- wolfram (Im$\bar{3}$m), ordered alloy with Ru substituting for 1 of 16 W atoms, W$_{15}$Ru (Pm-3m), neutral cell, [100] uniaxial tension with lateral and shear stresses relaxed: DFT-r2SCAN (remark: not checked against measurements; earlier instabilities weren't tested) theoretical tensile strength, taken at the first true-stress peak 28.5 GPa, nominal tensile strain at the stress maximum 13.4 %, change in ideal tensile strength relative to the pure host -11.9 %
- hexagonal cobalt metal (P6$_{3}$/mmc), unsupported 2.98-nm-thick nanosheet with (10$\bar{1}$0) faces, made, 28 atomic planes, both surfaces ending in Co 0.71 Å above the adjacent plane as cut: RPBE on rescaled PBEsol geometries (remark: a lower magnetic state may have been missed) Fermi-level DOS per atom 0.928 states/(eV atom)